Calculated properties

(0001)-oriented wurtzite Al$_{0.67}$Sc$_{0.33}$N between shorted (111)-oriented platinum electrodes (8 cation planes thick, ordered alloy with zigzag chains of the rarer cation, fcc Pt strained to fit the film, abrupt single-domain model, polarized from bottom to top, with one added H atom in the top electrode, one per 55 Å², neutral cell, planes counted from the interface that the polarization points away from) was studied in r2SCAN+rVV10 (remark: not checked against measurements), where its layer-resolved density of states at E$_F$ for cation layer 1 equals 0.020 per eV per cation, its layer-resolved density of states at E$_F$ for cation layer 2 equals 0.0025 per eV per cation, its layer-resolved density of states at E$_F$ for cation layer 3 equals 0.00031 per eV per cation, its layer-resolved density of states at E$_F$ for cation layer 4 equals 8.6e-05 per eV per cation, its layer-resolved density of states at E$_F$ for cation layer 5 equals 0.00030 per eV per cation and its layer-resolved density of states at E$_F$ for cation layer 6 equals 0.00071 per eV per cation.
a zero-bias junction of w-ZnO(0001) with Hf-terminated HfN(111) on both sides (8 cation planes thick, rock-salt HfN strained to fit the film, single domain, planes counted from the interface that the polarization points away from) was studied in r2SCAN+rVV10 (remark: not checked against measurements; an interface reacted), where its layer-resolved density of states at E$_F$ for cation layer 1 equals 0.23 per eV per cation, its layer-resolved density of states at E$_F$ for cation layer 2 equals 0.013 per eV per cation, its layer-resolved density of states at E$_F$ for cation layer 3 equals 0.0011 per eV per cation, its layer-resolved density of states at E$_F$ for cation layer 4 equals 9.2e-05 per eV per cation, its layer-resolved density of states at E$_F$ for cation layer 5 equals 0.00046 per eV per cation and its layer-resolved density of states at E$_F$ for cation layer 6 equals 0.0065 per eV per cation.
a shorted capacitor of wurtzite Al0.67Sc0.33N (0001) between Ti-ended TiN(111) electrodes (8 cation planes thick, ordered alloy with zigzag chains of the rarer cation, rock-salt TiN strained to fit the film, abrupt single-domain model, with Mo in place of the metal of the electrode's first plane at its top interface, polarized away from the top interface, planes counted from the interface that the polarization points away from) was studied in r2SCAN+rVV10 (remark: not checked against measurements; the electrode is strained by up to 5.6%; an electrode reconstructed), where its layer-resolved density of states at E$_F$ for cation layer 1 equals 0.044 per eV per cation, its layer-resolved density of states at E$_F$ for cation layer 2 equals 0.0061 per eV per cation, its layer-resolved density of states at E$_F$ for cation layer 3 equals 0.00063 per eV per cation, its layer-resolved density of states at E$_F$ for cation layer 4 equals 0.00011 per eV per cation, its layer-resolved density of states at E$_F$ for cation layer 5 equals 0.00023 per eV per cation and its layer-resolved density of states at E$_F$ for cation layer 6 equals 0.0011 per eV per cation.
Within r2SCAN+rVV10, a ferroelectric o-phase (Pca21) Hf$_{0.5}$Zr$_{0.5}$O$_2$ (001) layer between two grounded Ti-terminated TiN (111) contacts (8 cation planes thick, ordered alloy, rock-salt TiN strained to fit the film, abrupt single-domain model, polarization counted from cubic fluorite, polarized from bottom to top, with one added H atom between cation planes 7 and 8 from the bottom, one per 79 Å², neutral cell, planes counted from the interface that the polarization points away from) (remark: not checked against measurements; the film became distorted at an interface) is found to have a layer-resolved density of states at E$_F$ for cation layer 1 of 0.22 per eV per cation, a layer-resolved density of states at E$_F$ for cation layer 2 of 0.012 per eV per cation, a layer-resolved density of states at E$_F$ for cation layer 3 of 0.0016 per eV per cation, a layer-resolved density of states at E$_F$ for cation layer 4 of 0.00020 per eV per cation, a layer-resolved density of states at E$_F$ for cation layer 5 of 0.00061 per eV per cation and a layer-resolved density of states at E$_F$ for cation layer 6 of 0.0087 per eV per cation.
a metal–ferroelectric–metal stack (P4mm KNbO$_3$ (001) film, TiN (001) electrodes, short-circuited) (17 cation planes thick, ending in KO, rock-salt TiN strained to fit the film, started as one domain, polarity named as it started, planes counted from the interface that the polarization points away from) was studied in r2SCAN+rVV10 (remark: not checked against measurements; the electrode is strained by up to 6.0%; the film split into two opposed domains, so its polarization and field are only means), where its layer-resolved density of states at E$_F$ for cation layer 1 equals 0.015 per eV per cation, its layer-resolved density of states at E$_F$ for cation layer 2 equals 0.52 per eV per cation, its layer-resolved density of states at E$_F$ for cation layer 3 equals 0.0055 per eV per cation, its layer-resolved density of states at E$_F$ for cation layer 4 equals 0.38 per eV per cation, its layer-resolved density of states at E$_F$ for cation layer 5 equals 0.0055 per eV per cation and its layer-resolved density of states at E$_F$ for cation layer 6 equals 0.47 per eV per cation.
Within r2SCAN+rVV10, FE PbZr$_{0.5}$Ti$_{0.5}$O$_3$ (tetragonal, P4mm, (001) orientation) between the Ni-terminated faces of two NiAl(001) electrodes shorted together (16 cation planes thick, ending in (Zr,Ti)O2 below and PbO above, ordered alloy, CsCl-type NiAl strained to fit the film, abrupt single-domain model, polarized away from the top interface, planes counted from the interface that the polarization points away from) (remark: not checked against measurements) is found to have a layer-resolved density of states at E$_F$ for cation layer 1 of 0.053 per eV per cation, a layer-resolved density of states at E$_F$ for cation layer 2 of 0.0096 per eV per cation, a layer-resolved density of states at E$_F$ for cation layer 3 of 0.0013 per eV per cation, a layer-resolved density of states at E$_F$ for cation layer 4 of 0.00035 per eV per cation, a layer-resolved density of states at E$_F$ for cation layer 5 of 4.3e-05 per eV per cation and a layer-resolved density of states at E$_F$ for cation layer 6 of 1.7e-05 per eV per cation.
Within r2SCAN+rVV10, a shorted Hf$_{0.5}$Zr$_{0.5}$O$_2$-based FeCAP (Pca21 phase, (111) orientation) with Rh(111) electrodes (6 cation planes thick, ordered alloy, fcc Rh strained to fit the film, abrupt single-domain model, polarization counted from cubic fluorite, with 1 O added for each outermost cation at its top interface, polarized away from the top interface, planes counted from the interface that the polarization points away from) (remark: not checked against measurements) is found to have a layer-resolved density of states at E$_F$ for cation layer 1 of 0.0097 per eV per cation, a layer-resolved density of states at E$_F$ for cation layer 2 of 0.00047 per eV per cation, a layer-resolved density of states at E$_F$ for cation layer 3 of 2.8e-05 per eV per cation, a layer-resolved density of states at E$_F$ for cation layer 4 of 0.00015 per eV per cation, a layer-resolved density of states at E$_F$ for cation layer 5 of 0.0036 per eV per cation and a layer-resolved density of states at E$_F$ for cation layer 6 of 0.061 per eV per cation.
Within r2SCAN+rVV10, a zero-bias junction of w-Zn$_{0.67}$Mg$_{0.33}$O(0001) with N-terminated HfN(111) on both sides (8 cation planes thick, ordered alloy with zigzag chains of the rarer cation, rock-salt HfN strained to fit the film, abrupt single-domain model, planes counted from the interface that the polarization points away from) (remark: not checked against measurements; an electrode reconstructed) is found to have a layer-resolved density of states at E$_F$ for cation layer 1 of 0.00018 per eV per cation, a layer-resolved density of states at E$_F$ for cation layer 2 of 1.3e-05 per eV per cation, a layer-resolved density of states at E$_F$ for cation layer 3 of 2.7e-06 per eV per cation, a layer-resolved density of states at E$_F$ for cation layer 4 of 1.9e-06 per eV per cation, a layer-resolved density of states at E$_F$ for cation layer 5 of 7.5e-06 per eV per cation and a layer-resolved density of states at E$_F$ for cation layer 6 of 3.9e-05 per eV per cation.
an Al(001) top electrode / P4mm BaTiO$_3$(001) / SrO-terminated SrRuO$_3$(001) bottom electrode stack under short-circuit conditions (17 cation planes thick, ending in TiO2, cubic perovskite SrRuO3 and fcc Al strained to fit the film, abrupt single-domain model, polarized away from the top interface, reached by spontaneous reversal from the opposite polarity, planes counted from the interface that the polarization points away from) was studied in r2SCAN+rVV10 (remark: not checked against measurements; an electrode reconstructed), where its layer-resolved density of states at E$_F$ for cation layer 1 equals 0.64 per eV per cation, its layer-resolved density of states at E$_F$ for cation layer 2 equals 0.0084 per eV per cation, its layer-resolved density of states at E$_F$ for cation layer 3 equals 0.46 per eV per cation, its layer-resolved density of states at E$_F$ for cation layer 4 equals 0.0044 per eV per cation, its layer-resolved density of states at E$_F$ for cation layer 5 equals 0.25 per eV per cation and its layer-resolved density of states at E$_F$ for cation layer 6 equals 0.0024 per eV per cation.
Within r2SCAN+rVV10, a shorted FeCAP made of (001)-oriented Pca21 Hf$_{0.5}$Zr$_{0.5}$O$_2$ and Mo(110) electrodes (8 cation planes thick, ordered alloy, bcc Mo strained to fit the film, abrupt single-domain model, polarization counted from cubic fluorite, with Zr in place of all the outermost cations at its top interface, polarized toward the top interface, planes counted from the interface that the polarization points away from) (remark: not checked against measurements) is found to have a layer-resolved density of states at E$_F$ for cation layer 1 of 0.078 per eV per cation, a layer-resolved density of states at E$_F$ for cation layer 2 of 0.0041 per eV per cation, a layer-resolved density of states at E$_F$ for cation layer 3 of 0.00021 per eV per cation, a layer-resolved density of states at E$_F$ for cation layer 4 of 1.8e-05 per eV per cation, a layer-resolved density of states at E$_F$ for cation layer 5 of 4e-05 per eV per cation and a layer-resolved density of states at E$_F$ for cation layer 6 of 0.00054 per eV per cation.
a polar tetragonal (P4mm) KNbO$_3$(001) slab between the (001) faces of two short-circuited rhodium electrodes (16 cation planes thick, ending in NbO2 below and KO above, fcc Rh strained to fit the film, abrupt single-domain model, polarized toward the top interface, reached by spontaneous reversal from the opposite polarity, planes counted from the interface that the polarization points away from) was studied in r2SCAN+rVV10 (remark: not checked against measurements), where its layer-resolved density of states at E$_F$ for cation layer 1 equals 0.13 per eV per cation, its layer-resolved density of states at E$_F$ for cation layer 2 equals 0.0038 per eV per cation, its layer-resolved density of states at E$_F$ for cation layer 3 equals 0.0063 per eV per cation, its layer-resolved density of states at E$_F$ for cation layer 4 equals 0.00013 per eV per cation, its layer-resolved density of states at E$_F$ for cation layer 5 equals 0.00047 per eV per cation and its layer-resolved density of states at E$_F$ for cation layer 6 equals 6.2e-06 per eV per cation.
a shorted FeCAP made of (111)-oriented Pca21 HfO$_2$ and Re(0001) electrodes (6 cation planes thick, hcp Re strained to fit the film, abrupt single-domain model, polarization counted from cubic fluorite, planes counted from the interface that the polarization points away from) was studied in r2SCAN+rVV10 (remark: not checked against measurements), where its layer-resolved density of states at E$_F$ for cation layer 1 equals 0.061 per eV per cation, its layer-resolved density of states at E$_F$ for cation layer 2 equals 0.0031 per eV per cation, its layer-resolved density of states at E$_F$ for cation layer 3 equals 0.00017 per eV per cation, its layer-resolved density of states at E$_F$ for cation layer 4 equals 0.00034 per eV per cation, its layer-resolved density of states at E$_F$ for cation layer 5 equals 0.0055 per eV per cation and its layer-resolved density of states at E$_F$ for cation layer 6 equals 0.12 per eV per cation.